Simulation summary

HfMoPtZr (P4mm, tetragonal) by SevenNet-0 (machine-learned potential) → elastic stiffness c44 20.23 GPa, polycrystalline Poisson's ratio ν (Hill average) 0.450, isotropic aggregate VP 4.012 km s⁻¹, transverse sound velocity vt of the polycrystalline aggregate 1.212 km s⁻¹, θD^el 154.8 K
In2Al5Sb7 (I-4m2) by PET-OMat-S+D3(BJ) (machine-learned potential) → elastic stiffness c44 33.20 GPa, polycrystalline Poisson's ratio ν (Hill average) 0.287, Vickers hardness HV from an empirical formula 3.727 GPa, isotropic aggregate VP 4.192 km s⁻¹, transverse sound velocity vt of the polycrystalline aggregate 2.291 km s⁻¹, θD^el 242.9 K